DFT-r2SCAN run on Nb₃SbS₆ [P6₃22] finished: density ρ = 4.84 g/cm³, energy above the convex hull of competing phases = 18 meV/atom, E_coh = 5.05 eV atom⁻¹, N(E_F) = 0.02 per eV per atom
DFT-r2SCAN run on HfZrZnN [Cmcm] finished: density ρ = 9.47 g/cm³, energy above the convex hull of competing phases = 69 meV/atom, E_coh = 5.68 eV atom⁻¹, N(E_F) = 0.41 per eV per atom